DFT results

## clean Ru(0001), tetrakis(tert-butoxo)hafnium adsorbed on a full inhibitor layer of butanal (bound by butanal → C4H7O* + ½ H2; 3.8 per nm²), less one molecule per cell,, surface cell area 1.57 nm²
rev-vdW-DF2//r2SCAN+rVV10 results
remark: not checked against measurements; the inhibitors move aside, over an unknown barrier
molecular adsorption energy (negative if bound): -1.00 eV

## Si(110) surface with each topmost Si atom bonded to one H atom, etch step (*Si)(*SiH)2SiF + HCl(g) → (*Si)(*SiH)SiClF + *SiH2 (HCl breaking the Si-Si chain bond), cell area 1.25 nm²
HSE06-D3(BJ)//r2SCAN+rVV10 with a CCSD(T) cluster correction results
remark: r2SCAN+rVV10 missed its lab check on barriers
activation barrier (from the adsorbed state): 2.05 eV
transition-state energy (relative to the separated reactants): 1.84 eV
reverse barrier: 1.71 eV

## OH-terminated α-cristobalite SiO2(101), 4.9 single SiOH/nm², reaction O-H* + HfCp2Me2 → O-Hf(C5H5)2Me* + CH4 (first ligand exchange), 1.63 nm² supercell
rev-vdW-DF2//r2SCAN+rVV10 results
remark: not checked against measurements
adsorption energy before reaction (negative if bound): -0.63 eV
reaction energy (from the separated reactants to the separated products): -2.42 eV
reaction energy (from the separated reactants to the adsorbed products, before desorption): -2.59 eV
desorption energy of the gaseous product: 0.17 eV

## NiSi2 in Fm-3m, fluorine displaced off-center from the silicon lattice site
PBEsol + defect scattering theory results
remark: not checked against measurements; the real crystal may never be dilute in its defects
residual resistivity in the dilute limit: 31.4 μΩ cm per at.%

## gaseous Se(NH2)2, name: diamidoselenium
ωB97M-V//ωB97X-D3(BJ) results
remark: not checked against measurements
vertical ionization energy: 8.87 eV
adiabatic ionization energy: 8.01 eV

## Langmuir–Hinshelwood step N(CH3)2* + N2H4* → HN(CH3)2* + NH2NH* on Mo(111)
r2SCAN+rVV10//rev-vdW-DF2 results
remark: not checked against measurements
reaction energy (each species adsorbed separately): -0.51 eV

## adsorbed F atom on the bare (110) surface of IrO2, surface coverage 0.83 /nm²
r2SCAN+rVV10 in VASP results
remark: this method missed its lab check; the thin slab distorts
adsorption energy (negative if bound): -4.26 eV
adsorption energy (against half a free F2 molecule): -3.42 eV

## ZnSe in F-43m, Ca on Zn's site at the coherent twin boundary on (111), a rotation twin, charge 0
PBEsol on r2SCAN geometries results
remark: not checked against measurements
segregation energy (on the site nearest the fault plane, negative if bound): -0.032 eV
segregation energy (on the lowest site near the fault, negative if bound): -0.061 eV

## β-Ga2O3, interstitial Mn (Mn_i) diffusion, path: the lowest for long-range travel along one line, charge +3
HSE06 results
remark: a rival form or path lies close; the supercell may bias an open shell's anisotropy; not checked against measurements
slope of the migration barrier with tensile biaxial strain in the (001) plane: -6 meV/%
slope of the migration barrier with tensile strain under uniaxial stress along [100]: 15 meV/%

## dissociation of Mo(HI)NI* into MoNI* and HI* on Mo/N-terminated β-Mo2N(001)
harmonic transition-state theory on optB88-vdW//rev-vdW-DF2 results
remark: the same calculation in rev-vdW-DF2 missed its lab check on barriers; no saddle, and the path may rise further; a reactant or product has no intact minimum
log10 of the backward rate constant in s⁻¹ (300 °C, per site at unit coverages): 9.2

## monoclinic (P21/c) Hf0.5Zr0.5O2 with Gd on 12.5% of the cation sites, Ti on 6.25% of the cation sites and compensating vacancies on 3.12% of the O sites, stress-free, one quasi-random Hf13Zr13Gd4Ti2O62 cell
PBEsol results
remark: not checked against measurements
shortest edge of the pseudocubic cell: 5.163 Å
middle edge of the pseudocubic cell: 5.224 Å
longest edge of the pseudocubic cell: 5.283 Å

## IrAl in Pm-3m, random distribution of interstitial hydrogen, 2.8 defects per 100 lattice sites
r2SCAN on PBEsol geometries results
density of states at the Fermi level: 0.24 states/(eV atom)

## rutile TiO2 with 1 Ti replaced by Sb and 1 O by N in a supercell of 8 formula units, stress-free Imm2 phase, lowest-energy configuration sampled, parent rutile axes ordered a ≤ b
LDA results
remark: not checked against measurements
lattice constant a: 4.576 Å
lattice constant b: 4.576 Å
lattice constant c: 2.957 Å
volume per formula unit: 30.96 Å³
largest deviation of a cell angle from 90°: 0.3 degrees

## alpha-Al2O3 in R-3c, C interstitial (C_i), charge +1, spin 1/2, about C1 symmetry, nucleus: Al with 6 O at 1.84 to 2.03 Å, 2.5 Å from the atom with the most spin
PBEsol on HSE06 geometries results
remark: this charge is never the stable one; the isotropic part lacks core polarization
isotropic ²⁷Al hyperfine coupling a: 24.5 MHz
axial ²⁷Al hyperfine coupling b (A∥ = a + 2b): 1.56 MHz

## amorphous form of InGaZnO4, Ga atom (with a share of the trapped electrons; neighbours O at 1.86, 1.89 and 1.91 Å; nearest metal Ga at 2.71 Å; 1.53 Å from the defect) at an O vacancy (charge 0; the missing O was bonded to 1 In, 2 Ga and 1 Zn; nearest metals Ga at 1.5 Å, Ga at 1.7 Å, Zn at 2.2 Å, In at 2.4 Å and Ga at 3.5 Å)
LAK ΔSCF on r2SCAN geometries results
remark: not checked against measurements; a learned potential made the glass
core-level Ga 2p binding-energy shift (relative to its element's mean in the defect-free film): -0.55 eV

## gas-phase reaction InMe2(dmp) + NH3 → InMe2(NH2) + NMe2Pr, dmp: 3-dimethylaminopropyl
CCSD(T)//PBE0-D3(BJ) results
remark: not checked against measurements
reaction enthalpy at 298 K: 28.8 kJ/mol